Computed values

gaseous GeH2Cl2 (name: dichlorogermane) was studied in B2GP-PLYP-D3(BJ)//ωB97X-D3(BJ) (remark: not checked against measurements), where its adiabatic ionization energy equals 10.90 eV, its adiabatic electron affinity equals 0.91 eV and its anion vertical detachment energy equals 2.94 eV.
The reaction SiH2CH3* → SiH(CH3)* + H* (decomposition of an adsorbed fragment; the group's H moves to a surface Si atom that is bonded to its site, and its Si atom bonds to a surface Si atom that is bonded to its site) at neighbouring atoms of two dimers in one row (Si-SiH2CH3 and Si-H) on otherwise bare Si(001)-(2×1) (lateral cell area of 2.36 nm²) was studied in RPBE//r2SCAN+rVV10 (remark: r2SCAN+rVV10 missed its lab check on barriers; a bare dimer is flat rather than buckled in some state), where its activation barrier equals 0.50 eV and its reverse barrier equals 0.47 eV.
Within HSE06 (partly with r2SCAN force constants) + T-matrix and Boltzmann transport, substitutional Li (LiC) in diamond (C) (q = +1, spin moment 2 μB, Li relaxed off-site, defect density 1e20 cm⁻³, without phonon-carrier scattering) (remark: the same calculation in r2SCAN missed its lab check on dopants that give free carriers; leaves out scattering by the defect's spin or reorientation; from a small supercell, whose images affect the defect strongly; rough, as a distortion around the defect is nearly unstable) is found to have a mean phonon-defect scattering rate from the force-constant change alone (4 THz) of 0.68 ns⁻¹, a mean phonon-defect scattering rate from the force-constant change alone (6 THz) of 4.3 ns⁻¹, a mean phonon-defect scattering rate from the force-constant change alone (8 THz) of 20 ns⁻¹, a mean phonon-defect scattering rate from the force-constant change alone (12 THz) of 210 ns⁻¹, a mean phonon-defect scattering rate from the force-constant change alone (16 THz) of 150 ns⁻¹ and a mean phonon-defect scattering rate from the force-constant change alone (24 THz) of 120 ns⁻¹.
Within ωB97X-D3(BJ), the gas-phase reaction Al(CH3)3 + SiH(OSiH3)3 → AlH(CH3)2 + Si(CH3)(OSiH3)3 (second reactant: a molecular model of a hydride; surface modeled: silica) is found to have a Al-H distance (new bond in the first product) of 1.59 Å, a Al-H Mayer bond order (new bond in the first product) of 0.94, a Hirshfeld charge on the Al in the first product of 0.55 e, a Si-C distance (new bond in the second product) of 1.84 Å, a Si-C Mayer bond order (new bond in the second product) of 1.22 and a Hirshfeld charge on the Si at the reaction site in the second product of 0.57 e.
Within DFT (r2SCAN), wurtzite AlN with In on 8.33% of the cation sites ((0001) film at +3% biaxial strain, one quasi-random Al44In4N48 cell, single domain) (remark: not checked against measurements) is found to have an elastic constant C11 of 332 GPa, an elastic constant C12 of 94 GPa, an elastic constant C13 of 101 GPa, an elastic constant C33 of 289 GPa and an elastic constant C44 of 122 GPa.
Within PBE0-D3(BJ)//ωB97X-D3(BJ), the gas-phase dissociative electron attachment e⁻ + ZrCpBr2 → ZrCpBr⁻ + Br (remark: not checked against measurements; a ground state's spin is unsure) is found to have a thermochemical threshold energy at 0 K of 3.51 eV.
Within r2SCAN+rVV10, a perovskite SrTiO3/CaHfO3 (111) superlattice (2 and 2 cation planes in turn, stress-free, space group R3, pseudocubic axes a ≤ b ≤ c) (remark: not checked against measurements) is found to have a lattice constant a of 3.961 Å, a lattice constant b of 3.961 Å, a lattice constant c of 3.961 Å, a volume per formula unit of 62.12 Å³, a mean bond angle at the anions that join octahedra of 157.5 degrees and a largest deviation of a cell angle from 90° of 0.5 degrees.
Within CCSD(T)//PBE0-D3(BJ), the gas-phase reaction Al(CH3CH(CH2)CH3)2Cl → Al(CH3CH(CH2)CH3)Cl + CH3CH(CH2)CH3 (remark: not checked against measurements) is found to have a reaction enthalpy at 298 K of 330.1 kJ/mol.
SiMe3Cl adsorbed on Si0.5Ge0.5(100)-(2×1), with one H on each dimer atom (adsorbed without dissociation, 0.82/nm²) was studied in r2SCAN+rVV10 (remark: not checked against measurements; one random arrangement of the alloy), where its adsorption energy (negative if bound) equals -0.33 eV.
dissociation of surface-bound cyclo[C(CH2CH3)(SiCl)CHCHCHCH] into cyclo[C(CH2CH3)(Si)CHCHCHCH]* and Cl* on NiSi2(111) terminated by Si was studied in r2SCAN+rVV10//rev-vdW-DF2 (remark: the same calculation in rev-vdW-DF2 missed its lab check), where its activation barrier from the adsorbed reactant equals 1.12 eV.
IrO(CH2CHCH2)(ads) → IrO(ads) + CH2CHCH2(ads) on Ir(211) was studied in harmonic transition-state theory on r2SCAN+rVV10//rev-vdW-DF2 (remark: the same calculation in rev-vdW-DF2 missed its lab check on barriers), where its log10 of the forward rate constant in s⁻¹ (200 °C) equals 9.9, its log10 of the forward rate constant in s⁻¹ (300 °C) equals 10.4, its log10 of the forward rate constant in s⁻¹ (400 °C) equals 10.8 and its log10 of the backward rate constant in s⁻¹ (300 °C, per site at unit coverages) equals 0.6.
Within TASK on r2SCAN geometries, 4H-SiC (P63mc) with As on 0.781% of the Si sites (3.8×10²⁰ cm⁻³) (periodic array of neutral dopants, site beside 4 C (quasi-cubic), at the undoped r2SCAN lattice, site symmetry 3m, no spin-orbit coupling) (remark: not checked against measurements; another form is close in energy, and other methods may prefer it) is found to have a Fermi level above the conduction band edge (undoped host with as many electrons in jellium) of 0.246 eV.